Compound & Symmetry & Case & Theory & Remark & Result \\
\hline
the gas-phase dissociation RhCl(PF3)2⁺ → RhCl(PF3)⁺ + PF3 & - & - & ωB97M-V//ωB97X-D3(BJ) & not checked against measurements & dissociation energy at 0 K 1.64 eV \\
Al$_7$BN$_8$ & Cm, No. 8 & $\mathrm{Hf_{B}}$ defect, alloy with ordered site occupancies & DD-RSH-CAM & a lower state may be missing; a charge may not be stable; this method missed its lab check on levels & emission width at 300 K (hole capture at charge 0) 0.63 eV \\
SiGe (F-43m) with B on 1.56% of the Si sites (3.7×10²⁰ cm⁻³) & - & ordered alloy, periodic array of neutral dopants, at the undoped r2SCAN lattice, no spin-orbit coupling & DFT (r2SCAN) & not checked against measurements & energy of the conduction valley at L relative to the band edge (undoped host) 0.421 eV; change on doping in the energy of the conduction valley at L relative to the band edge -0.015 eV \\
rutile TiO$_2$ supercell of 16 formula units containing 1 oxygen vacancy and 2 N substituting for O & - & most stable configuration found, fully relaxed cell, monoclinic Cm, parent rutile axes with a ≤ b, monodomain, constant strain, T = 0 K & DFT (PBEsol) & the same calculation in r2SCAN+rVV10 missed its lab check; seems to include a switch that may be irreversible; the cell is polar, so this may be a frozen ferroelectric's response; undoped rutile TiO2 comes out much too soft & permittivity between fields of ±1 MV/cm (along c) 328; polarization induced by 1 MV/cm (along c, in the stiffer sense) 18.04 μC/cm²; energy density stored at 1 MV/cm (along c, in the stiffer sense) 7.10 J/cm³; polarization induced by 1 MV/cm (along c, in the softer sense) 39.86 μC/cm²; energy density stored at 1 MV/cm (along c, in the softer sense) 13.83 J/cm³ \\
transition state for the gas-phase ligand-exchange reaction SiF$_4$ + Al(CH$_3$)$_2$Cl → SiClF$_3$ + Al(CH$_3$)$_2$F & - & singlet channel, step 1 out of 2 & ωB97X-D3(BJ) & - & Al-F distance (bond that the reaction forms) 1.87 Å; Al-F Mayer bond order (bond that the reaction forms) 0.49 \\
amorphous InGaZnO4 & - & O atom (bonded to 1 In and 2 Ga; to 1 In, 1 Ga and 1 Zn without the defect; 2.82 Å from the defect) at interstitial H (charge -1; as H on metal; nearest metals Zn at 1.7 Å, In at 2.1 Å, Zn at 2.9 Å, Ga at 3.0 Å and In at 3.2 Å) & DFT (r2SCAN) & not checked against measurements; a learned potential made the glass; usually not the lowest form at this charge; includes a lasting rearrangement of the glass; without the cell's charged background, about 0.2 eV higher per unit of positive charge; with the core hole its sign may differ & initial-state O 1s binding-energy shift (relative to its element's mean in the defect-free film) -0.73 eV; initial-state O 1s binding-energy shift (relative to the same atom without the defect) -0.06 eV \\
an isolated pair of neutral Ca and Ta atoms & - & lowest electronic state found, relative to the separate atoms & scalar-relativistic r²SCAN & not checked against measurements; lacks spin-orbit coupling, which matters here & interaction energy (1.6 Å apart) 10.22 eV; interaction energy (1.8 Å apart) 3.808 eV; interaction energy (2 Å apart) 1.096 eV; interaction energy (2.2 Å apart) -0.152 eV; interaction energy (2.4 Å apart) -0.756 eV \\
gaseous TiCp(NMe2) & - & name: (cyclopentadienyl)(dimethylamido)titanium & r²SCAN-D4//ωB97X-D3(BJ) & not checked against measurements & vertical ionization energy 5.84 eV; adiabatic ionization energy (the cation is rearranged) 5.57 eV \\
Ru (0001), bare & - & reaction HfI4 → HfI3* + I* at a full inhibitor layer of pyridine (bound by pyridine → pyridine*; 2.5 per nm²), less one molecule per cell,, lateral cell area: 1.57 nm² & r²SCAN+rVV10 & other bonds change too; the inhibitors move aside, over an unknown barrier & reacting Hf-I distance at the transition state 3.71 Å; reacting I-Ru distance at the transition state 2.75 Å \\
an intermediate of the gas-phase ligand exchange MoF5 + AlCl3 → MoClF4 + AlCl2F & - & doublet, with both the old and the new bonds & ωB97M-V//ωB97X-D3(BJ) (ωB97X-V for some structures) & not checked against measurements & enthalpy at 298 K relative to the separated reactants -148.9 kJ/mol \\
BCl$_3$⁻ formation through loss of neutral PH$_3$ in DEA to gaseous BCl$_3$(PH$_3$) & - & - & CCSD(T)//ωB97X-D3(BJ) & not checked against measurements & thermochemical threshold energy at 0 K -0.29 eV \\
SiMe3(OMe) adsorbed on Mo(110), with half a layer of O in threefold hollows (2×1) & - & coverage 0.89 per nm², reacted: split into SiC3H9 (on O) and CH3O (on Mo), 1 Si-O bond opened & rev-vdW-DF2 & not checked against measurements; other products may be lower & reactive adsorption energy from the gas (negative if exothermic) -1.72 eV \\
SiH$_3$-GeH$_3$ + H$_2$O$_2$ reaction in water (Si–Ge bond oxidation, cluster model of SiGe) & - & with 3 extra water molecules treated explicitly, 1 mol L⁻¹ etchant, oxidation via a multistep mechanism & DLPNO-CCSD(T)/CBS//B3LYP-D4 plus ωB97M-V/SMD solvation & this method missed its lab check; the change with temperature is unreliable; ωB97M-V's barriers for Ge and SiGe are far above those from measured etch rates & log10 of the Eyring rate per bond in s⁻¹ (80 °C, 1 mol/L of etchant) -9.5 \\
model of the native oxide film on cobalt, wurtzite CoO(0001) with bridging OH at a surface density of 5.7 nm⁻² & - & tricarbonyl(trimethylenemethane)ruthenium adsorbed, at a gas pressure of 10 Pa, in a 1.40 nm² simulation cell & transition-state theory on optB88-vdW//r²SCAN+rVV10 & not checked against measurements; this method nearly closes the oxide's gap & log10 of the equilibrium fractional coverage by the intact molecule, ignoring reactions (250 °C) -7.6 \\
β-Si3N4(0001) with 6.0 NH2 and 6.0 NH per nm² & - & etch step (*N)2(*NH)Si(OH) + HCl(g) → (*N)2(*NH)SiCl + H2O(g) (HCl replacing OH), 1.50 nm² cell & r²SCAN+rVV10 & - & length of the new Si-Cl bond in the product 2.10 Å \\
bare cobalt(0001) versus amorphous SiO$_2$, OH coverage 4.1 nm⁻² & - & initial uptake of HfCl4 after the inhibitor ethanol (100 Pa; a full layer wherever it stays), at 10 Pa precursor & transition-state theory on r²SCAN+rVV10 (no better than guessing on published processes) & this method missed its lab check on sticking probabilities; first steps on ideal surfaces, not a film's selectivity; one patch of a glass that a learned potential made; the limits are for a further step that takes 1 s or no time; the slab has a lower form; this approach missed its lab check on selectivity; uptake on Co(0001) is rough & lower limit of log10 of the uptake rate on Co(0001) over that on SiO2 (150 °C) -6.8; lower limit of log10 of the uptake rate on Co(0001) over that on SiO2 (250 °C) -8.6; lower limit of log10 of the uptake rate on Co(0001) over that on SiO2 (350 °C) -9.8; upper limit of log10 of the uptake rate on Co(0001) over that on SiO2 (150 °C) -5.7; upper limit of log10 of the uptake rate on Co(0001) over that on SiO2 (250 °C) -5.5; upper limit of log10 of the uptake rate on Co(0001) over that on SiO2 (350 °C) -5.3 \\
gas-phase dissociative electron attachment e⁻ + TaCl4(acac) → TaCl3(acac) + Cl⁻ & - & acac: acetylacetonato & ωB97M-V//ωB97X-D3(BJ) & not checked against measurements & thermochemical threshold energy at 0 K 0.28 eV \\
quartz (SiO$_2$) & P3$_2$21, No. 154 & $\mathrm{Al_{Si}}$ defect, charge 0, spin 1/2, about C1 symmetry, nucleus: O with 1 Si at 1.67 Å and 1 Al at 1.83 Å, with the most spin & r²SCAN on HSE06 geometries & HSE06, which gave the structure, may spread the hole too far; in a test radical the isotropic part was over 25% off the all-electron value & isotropic ¹⁷O hyperfine coupling a -64.4 MHz; axial ¹⁷O hyperfine coupling b (A∥ = a + 2b) -85.6 MHz \\
a regular Si-Si bond near the interface of SiO2 on Si0.75Ge0.25(001) strained to Si & - & 1.6 Å into the Si0.75Ge0.25 from interface 1, total charge 0, reaction: Si-Si + H2 → Si-H + H-Si & r²SCAN + harmonic transition-state theory & one path at one site in one model; only H's modes are counted; no tunnelling; not checked against measurements & kinetic isotope effect on the reverse rate, hydrogen over deuterium (at 125 °C) 3.0; kinetic isotope effect on the reverse rate, hydrogen over deuterium (at 400 °C) 2.0 \\
gas-phase reaction Cd(NEtMe)2 → Cd(NEtMe) + NEtMe & - & - & ωB97M-V//PBE0-D3(BJ) & not checked against measurements; unsure, as CCSD(T) disagrees & bond dissociation enthalpy at 298 K 232.0 kJ/mol; Gibbs energy of reaction at 298 K and 1 bar 172 kJ/mol; Gibbs energy of reaction at 500 K and 1 bar 130 kJ/mol; Gibbs energy of reaction at 700 K and 1 bar 87 kJ/mol \\
polar o-phase (Pca21) Hf$_{0.5}$Zr$_{0.5}$O$_2$ (111) layer between two grounded Cr (111) contacts & - & single-domain cation-ordered film of 6 cation layers, sharp interfaces, bcc Cr electrodes strained to the film lattice, P relative to cubic fluorite & LDA on r²SCAN+rVV10 geometries & the same calculation in r2SCAN+rVV10 missed its lab check; the electrode is strained by up to 6.0%; sensitive to spin; includes any change in the interface's bonding & change in the electron barrier on polarization switching (pointing away from the electrode minus toward it) -0.35 eV \\
Sc-doped monoclinic HfO$_2$ (P21/c) with Sc on 6.25% of cation sites and charge-compensating vacancies on 1.56% of O sites & - & epitaxially strained to the (111) plane of the polar phase at -3% biaxial strain, in its own lowest-energy orientation, single Hf$_{30}$Sc$_2$O$_{63}$ SQS & HSE06 on r²SCAN+rVV10 geometries & not checked against measurements; the monoclinic phase is strongly distorted & theoretical band gap (counting any defect levels) 5.42 eV \\
transformation of HCl plus In(OH)$_2$(AsH$_2$)(H$_2$O) into AsH$_3$ plus InCl(OH)$_2$(H$_2$O) under aqueous conditions & - & undissociated solutes at 1 mol L⁻¹ in pure water, no explicit solvent molecules & r²SCAN-D4/SMD//B3LYP-D4 & checked against only a few measurements & Gibbs energy of reaction at 25 °C -47.9 kJ/mol \\
hydroxylated α-Al2O3(0001), with 15.3 bridging OH per nm² & - & band of the O-H stretch of OH bonded to two Al (the lower in wavenumber of 2 such; 4 modes per cell) at the reacting site before the step O-H* + HfI4 → O-HfI3* + HI, 1.4 nm² cell & DFT (PBEsol) & - & mean length of the stretching bonds 0.973 Å \\
monoclinic HfO2 & P21/c & W on Hf's site next to a vacancy of O, in its lowest form at each charge & hybrid DFT (HSE06) & the supercell may bias an open shell's anisotropy; not checked against measurements & change in formation energy at a hydrostatic volume change of -1.5% (charge +1, Fermi level at the valence band top) -108 meV; change in formation energy at a hydrostatic volume change of +1.5% (charge +1, Fermi level at the valence band top) 86 meV; change in formation energy at -2% biaxial strain in the (001) plane (charge +1, Fermi level at the valence band top) -377 meV; change in formation energy at +2% biaxial strain in the (001) plane (charge +1, Fermi level at the valence band top) 174 meV; change in formation energy at -1% strain under uniaxial stress along [100] (charge +1, Fermi level at the valence band top) -60 meV; change in formation energy at +1% strain under uniaxial stress along [100] (charge +1, Fermi level at the valence band top) 55 meV \\
EtSH adsorbed on hydroxylated monoclinic ZrO2(-111), with 4.5 bridging OH per nm² & - & coverage 0.75 per nm², reacted: split into C2H5S (on Zr) and H (on O), 1 S-H bond opened & rev-vdW-DF2//r²SCAN+rVV10 & not checked against measurements; other products may be lower & reactive adsorption energy from the gas (negative if exothermic) -1.19 eV \\
NdInO$_3$ crystallized in a perovskite lattice & - & orthorhombic Pnma crystal, free of mechanical stress & r²SCAN+rVV10 & not checked against measurements & effective coordination number of In 6; largest displacement of In from its ideal site 0.00 Å; largest displacement of O from its ideal site 0.75 Å \\
dissociation of adsorbed SiH into adsorbed H and Si on Rh(111) with 7.9 preadsorbed CO per nm² & - & simulation cell of 1.01 nm² in the surface plane & optB88-vdW//rev-vdW-DF2 & not checked against measurements & reaction energy (each species adsorbed separately) 0.14 eV \\
gas-phase reaction Li(OEt) → Li(OH) + C2H4 & - & - & CCSD(T)//PBE0-D3(BJ) & not checked against measurements & activation enthalpy at 298 K (one step) 244.0 kJ/mol \\
CH2CH adsorbed on Al/Ni-terminated NiAl(110) & - & - & rev-vdW-DF2 & - & shortest bond from adsorbate C to surface Al 1.98 Å; shortest bond from adsorbate C to surface Ni 2.11 Å; longest C-H bond length within the adsorbate 1.14 Å; C-C bond length within the adsorbate 1.41 Å \\
cyclo[CH2CH2CHCHCH] adsorbed on Si/Ti-terminated C54-TiSi2(131) (axes a < b < c) & - & - & optB88-vdW//rev-vdW-DF2 & the same calculation in rev-vdW-DF2 missed its lab check & formation energy (against CH4(g) and H2(g)) 4.04 eV \\
the gas-phase reaction Nb(NtBu)Et3 → Nb(NtBu)Et2 + Et & - & - & CCSD(T)//PBE0-D3(BJ) & not checked against measurements & bond dissociation enthalpy at 298 K 272.8 kJ/mol \\